Compound; Case; Functional; Remark; Log10 of the uptake rate on TiN(100) over that on SiO2 (150 °C); Log10 of the uptake rate on TiN(100) over that on SiO2 (250 °C); Log10 of the uptake rate on TiN(100) over that on SiO2 (350 °C)
bare TiN(100) versus amorphous SiO2 with 4.1 OH per nm²; "initial uptake of bis(cyclopentadienyl)ruthenium after the inhibitor butanethiol (100 Pa; a full layer wherever it stays), precursor at 10 Pa"; transition-state theory on optB88-vdW//r2SCAN+rVV10 (no better than guessing on published processes); "r2SCAN+rVV10 missed its lab check on sticking probabilities; first steps on ideal surfaces, not a film's selectivity; one patch of a glass that a learned potential made; the slab has a lower form; this approach missed its lab check on selectivity; uptake on TiN(100) is rough"; -52.9; -43.6; -37.2